Mn<sub>5</sub>Ge<sub>3</sub> in P6<sub>3</sub>/mcm was studied in r2SCAN+rVV10, where its spontaneous volume magnetostriction ω<sub>s</sub> relative to the non-magnetic state equals 16.64 % and its unit-cell deformation Σ<sub>M</sub> between spin-polarised and non-spin-polarised structures equals 3.28 %.